{"compound": "ZrTa6W", "space_group": "Pm-3, No. 200", "method": "SCAN+rVV10", "electronic DOS in a window of about ±0.4 eV centered on the Fermi energy [states/eV per atom]": 1.040}
{"compound": "Ge7C", "space_group": "P-43m", "system": "neutral C vacancy, 32-atom cell", "method": "r2SCAN", "electronic DOS in a window of about ±0.4 eV centered on the Fermi energy [states/eV per atom]": 0.299}